Computed values

r2SCAN with a full core hole gives an O atom (neighbours Zn at 1.89 Å (which has 4 O), Zn at 1.94 Å (4 O), Ga at 2.01 Å (5 O), In at 2.34 Å (6 O)) in amorphous InGaZnO4 (defect-free, quenched sample 2, 1 eV broadening, energy scale calibrated to ZnO's measured peak) (remark: not checked against measurements; a learned potential made the glass) an O K-edge σ$_{abs}$ at peak 1 of 3 of 1.23 Mb, an O K-edge absorption cross section at the 2nd of 3 peaks of 0.73 Mb and a photoabsorption cross-section σ at the 3rd of 3 O K-edge peaks of 0.53 Mb.